DFT results

formula  symmetry  case  theory  remark  defect formation energy E_form of a closely spaced antisite pair [eV]
Cs2AcPuO6  Fm-3m, no. 225  Ac_Cs–Cs_Ac double antisite, charge: 0  r2SCAN  -  1.12
NbAs2  C2/m, no. 12  As_Nb–Nb_As double antisite, charge: 0  r2SCAN  ends as another defect, in which an exchanged atom lies far from the site that it was given  4.43
Ruddlesden-Popper Ba2SnO4  I4/mmm, no. 139  Ba_Sn–Sn_Ba double antisite, charge: 0  r2SCAN  -  6.66
Sc6Ru7Ga16  Fm-3m, no. 225  Ga_Sc–Sc_Ga double antisite, charge: 0  r2SCAN  ends as another defect, in which an exchanged atom lies far from the site that it was given  -0.20
Ti5Sn3  P63/mcm, no. 193  Sn_Ti–Ti_Sn double antisite, charge: 0  r2SCAN  ends as another defect, in which an exchanged atom lies far from the site that it was given  2.22
Ca6SnO8  Fm-3m, no. 225  Ca_Sn–Sn_Ca double antisite, charge: 0  r2SCAN  -  2.17
MgCd3Te4  I-42m, no. 121  Cd_Mg–Mg_Cd double antisite, charge: 0  r2SCAN+rVV10  -  -0.01
CuPt-ordered In2AsP  -  As_In–In_As double antisite, charge: 0  r2SCAN+rVV10  -  3.08
CoSc7Br12  R-3, no. 148  Co_Sc–Sc_Co double antisite, charge: 0  r2SCAN+rVV10  ends as another defect, in which an exchanged atom lies far from the site that it was given  6.14
spinel CoFe2O4  -  Co_Fe–Fe_Co double antisite, charge: 0  r2SCAN+U  -  0.20
Rh2Si  Pnma, no. 62  Rh_Si–Si_Rh double antisite, charge: 0  r2SCAN  -  3.23
W3Si4  I4/mmm, no. 139  Si_W–W_Si double antisite, charge: 0  r2SCAN  -  4.44